Simulation summary

PET-MAD-S 1.6 (machine-learned potential) gives WMo6 in C2/m a lowest optical phonon at the zone centre (negative if imaginary) of 95.89 cm⁻¹. SevenNet-l3i5 (machine-learned potential) predicts that monoclinic ordered Ta0.5Nb0.5P in Cm has a lowest optical phonon at the zone centre (negative if imaginary) of 111.2 cm⁻¹.